HSE predicts that the ordered Sr0.5Ca0.5AuZn(11-20) surface (#164) (d_slab = 11.3 Å) has a WF of 3.30 eV. MS-PBEl gives the Pd4SiP(110) surface (#141) (d_slab = 6.0 Å) a WF of 4.47 eV.